Computed values

Q: What does DFT (PBEsol) give for rhombohedral Ga$_{4}$AlP$_{3}$As$_{2}$ (space group R3m, rhombohedral)?
A: The hole mass (harmonic mean over directions) is 0.168 m_e, the shear modulus (Hill average) is 47.55 GPa, the Young's modulus (Hill average) is 118.8 GPa, the elastic constant C11 is 151.0 GPa and the elastic constant C12 is 47.59 GPa.

Task: estimate the r2SCAN meta-GGA result for tetragonal SrAl$_{2}$Te$_{4}$ (space group P4/nbm, tetragonal) (-3% biaxial strain in the (110) plane).
Answer: energy relative to the unstrained cell 13.37 meV/atom and mean in-plane stress, positive in tension -2.214 GPa